Computed values

monoclinic LiMgZnAlS4 (Pc)
functional: G0W0@r2SCAN (with r2SCAN's spin-orbit coupling added)
calculated G0W0+SOC direct band gap: 5.39 eV
calculated energy difference between the lowest direct and fundamental quasiparticle gaps (G₀W₀ including spin–orbit coupling): 0.00 eV